{"formula": "Eu2PI", "sg": "R-3m", "xc": "r2SCAN+rVV10", "Js [T]": 1.32, "spin polarisation P(EF) [%]": 99}
{"formula": "Na4Co3PaO8", "sg": "C2/m", "xc": "r2SCAN+U", "Js [T]": 0.13}
{"formula": "CoPd8", "sg": "I4/mmm", "xc": "r²SCAN", "Js [T]": 0.42, "spin polarisation P(EF) [%]": -48}
{"formula": "GdYb3V4O16", "sg": "C222", "xc": "r²SCAN", "Js [T]": 0.37}
{"formula": "La12ZrIn3", "sg": "P4/mmm", "xc": "r²SCAN", "Js [T]": 0.009, "spin polarisation P(EF) [%]": 4}
{"formula": "La3Zn2In2", "sg": "C2/m", "xc": "r²SCAN", "Js [T]": 0.061, "spin polarisation P(EF) [%]": -2}
{"formula": "Sc6CrBi2", "sg": "P-62m", "xc": "r²SCAN", "Js [T]": 0.049, "spin polarisation P(EF) [%]": 34}
{"formula": "KCuRu2O8", "sg": "R-3", "xc": "r²SCAN", "Js [T]": 0.14, "spin polarisation P(EF) [%]": 100}